Cs2PdSeTe in Imm2, neutral Cu interstitial, 35-atom cell / DFT (r2SCAN) / computed largest spacing between adjacent energy levels near the Fermi level: 1.007 eV / computed electronic gap between occupied and empty levels: 0.000 eV
ordered Mg0.2Cd0.8S in Cm, P-for-S substitution (site 2 of 5), 1 in 15 / hybrid DFT (HSE06) / computed electronic gap between occupied and empty levels: 1.238 eV / largest atomic spin magnetic moment: 0.306 μB